{"compound": "SnPb3C2Ge2", "space_group": "Pmm2", "method": "DFT-PBEsol", "E_form [eV/atom]": 0.90}
{"compound": "ordered Hf0.75Zr0.25N", "space_group": "C2/m", "method": "DFT-PBEsol", "E_form [eV/atom]": -1.98}
{"compound": "Ag3I2Br", "space_group": "P-6m2", "method": "DFT-PBE", "E_form [eV/atom]": -0.27}
{"compound": "TiO2(B)", "space_group": "C2/m", "method": "LAK", "remark": "doubtful: it includes the strain energy of another functional's geometry", "E_form [eV/atom]": -3.42, "experiment": "TiO2 (phase not stated): formation enthalpy = -944 kJ/mol (298 K)"}
{"compound": "TaNbC", "space_group": "P3m1", "method": "PET-OMAD-S (machine-learned potential)", "E_form [eV/atom]": -0.60}
{"compound": "ordered Si0.5Ge0.5", "space_group": "Pmm2", "method": "DFT-PBE", "E_form [eV/atom]": 0.03}
{"compound": "Sr2CdAlBi4", "space_group": "I-4m2", "method": "PET-OMAD-S (machine-learned potential)", "E_form [eV/atom]": -0.44}
{"compound": "VZrS4", "system": "sheet", "method": "revPBE", "remark": "doubtful: it includes the strain energy of another functional's geometry", "E_form [eV/atom]": -1.08}